{"formula": "a free-standing (010) film of 6 cation layers cut from antipolar orthorhombic (Pbca) HfO2", "case": "indexed on a 10.0 × 5.2 × 5.0 Å cell, in-plane lattice relaxed, with areas as cut, bare", "xc": "r²SCAN on r²SCAN+rVV10 geometries", "remark": "not checked against measurements", "γ_surf (mean of both faces) [J m-2]": 1.90, "excess energy over the monoclinic bulk crystal (space group P21/c) [meV per cation]": 540.0, "parent bulk phase energy with the monoclinic (P21/c) bulk set to zero [meV per cation]": 44.1, "vacuum-level difference ΔE_vac between the two sides (absolute value) [eV]": 0.00}
{"formula": "a free-standing (001) film of 3 cation layers cut from polar orthorhombic (Pca21) ZrO2", "case": "polar axis c, with 1 × (F⁻ added on the positive face and O replaced by F on the negative face) per 27 Å² cell", "xc": "one-shot HSE06 on r²SCAN+rVV10 orbitals and geometries", "remark": "not checked against measurements", "γ_surf (mean of both faces, relative to the crystal and free HF and H2O at 0 K) [J m-2]": 0.93, "formation energy relative to bulk monoclinic P21/c and gas-phase HF and H₂O at 0 K [meV per cation]": 580.4, "parent bulk phase energy with the monoclinic (P21/c) bulk set to zero [meV per cation]": 62.4}
{"formula": "free-standing (001) slab of tetragonal (P42/nmc) Hf₀.₅Zr₀.₅O₂ with 5 cation layers", "case": "indices based on a 3.6 × 3.6 × 5.2 Å unit cell, layered Hf/Zr ordering, bare surfaces", "xc": "PBEsol on r²SCAN+rVV10 geometries", "remark": "not checked against measurements", "γ_surf (mean of both faces) [J m-2]": 1.39, "excess energy over the monoclinic bulk crystal (space group P21/c) [meV per cation]": 550.4, "parent bulk phase energy with the monoclinic (P21/c) bulk set to zero [meV per cation]": 106.7, "vacuum-level difference ΔE_vac between the two sides (absolute value) [eV]": 0.01}